Computed values

[r²SCAN+rVV10//rev-vdW-DF2] the reaction Rh(acac)(cod)* → Rh(cyclo[CCH2CH2CHCHCH2CH2CH])(acac)* + H* on Rh(211) precovered with 5.6 Al per nm², 1.78 nm² cell, acac: acetylacetonate, cod: 1,5-cyclooctadiene (remark: the same calculation in rev-vdW-DF2 missed its lab check on clean surfaces' barriers; the slab's lower magnetic state isn't used): transition-state level on the energy profile, with the gas-phase reactant as zero = -3.05 eV
[rev-vdW-DF2] reaction Ir(MeCp)(cod)* → Ir(cod)* + (MeCp)* on Ir(211) precovered with 5.5 H per nm², 1.82 nm² cell, cod: 1,5-cyclooctadiene (remark: this method missed its lab check on clean surfaces' barriers; any barrier to entering the layer is left out): transition-state level on the energy profile, with the gas-phase reactant as zero = -3.09 eV
[optB88-vdW//rev-vdW-DF2] reaction Ru(dmpd)2* → Ru(CH3C(CH)CHC(CH2)CH3)(dmpd)* + H* on Ru(0001) precovered with 0.6 dmpd per nm², 1.59 nm² cell, dmpd: 2,4-dimethylpentadienyl (remark: the same calculation in rev-vdW-DF2 missed its lab check on clean surfaces' barriers; any barrier to entering the layer is left out): transition-state level on the energy profile, with the gas-phase reactant as zero = -1.01 eV
[optB88-vdW//rev-vdW-DF2] reaction Mo((CH3)3CN)2(N(CH3)2)2* → Mo((CH3)3CN)2(CH3NCH2)(N(CH3)2)* + H* on Mo(321) precovered with 7.8 O per nm², 1.67 nm² of surface per periodic cell (remark: the same calculation in rev-vdW-DF2 missed its lab check on clean surfaces' barriers; the layer rearranges into a higher form than its reference, and a lower one may exist): transition-state level on the energy profile, with the gas-phase reactant as zero = -2.01 eV